Calculated properties

We ran hybrid DFT (HSE06) on the (10-11) surface of SrBi2O6 (No. 193) (6.6 Å film) and found that its calculated Eg is 2.51 eV. Experimentally, bulk SrBi2O6 (PbSb2O6 type, P-31m) has a band gap of 1.93 eV.

We ran HSE06+D3 on a 2D slab of BiSb2GaTe6 (No. 8) (1 layer) and found that its calculated Eg is 0.86 eV.

When the (010) surface of Mg2CdO3 (No. 9) (10.1 Å film) is calculated with hybrid DFT (HSE06), the calculated Eg is 3.17 eV.

We ran rev-vdW-DF2 on simple hexagonal graphite (C) and found that its calculated Eg is 0.00 eV. Experiment gives C (diamond, Fd-3m) a band gap of 5.5 eV (bulk).

We ran HISS+SOC on K2HOBr (P21/m) and found that its calculated Eg is 5.75 eV.

We ran hybrid DFT (HSE06) on the (100) surface of V2AgO6 (No. 2) (6.9 Å film) and found that its calculated Eg is 1.49 eV.

When the (010) surface of Mg4La2PtPd (Amm2) (6.4 Å film) is calculated with HISS, the calculated Eg is 0.00 eV.

When Zr2Mo2C3 (No. 160) is calculated with hybrid DFT (HSE06), the calculated Eg is 0.00 eV.

When AgBSe2 (No. 122) is calculated with hybrid DFT (HSE06), the calculated Eg is 2.67 eV.

When Y4BiS3 (No. 65) is calculated with WC, the calculated Eg is 0.00 eV.

When the (110) surface of Ag2CdGeSe2Te2 (No. 42) (15.3 Å film) is calculated with DFT (r2SCAN), the calculated Eg is 1.13 eV.

We ran HISS on the (10-10) surface of CsVMo2O8 (P-3m1) (9.8 Å film) and found that its calculated Eg is 3.64 eV.